DFT results

the pre-abstraction complex for WOF4 + H → WOF3 + HF (gas phase) (doublet) was studied in ωB97X-D3(BJ), where its molar entropy at 298 K and 1 bar referenced to the isolated reactants equals -44.0 J/(mol K), its sum of Hirshfeld charges on the atoms of the first reactant equals 0.00 e and its sum of atomic spin populations over the first reactant equals 0.01.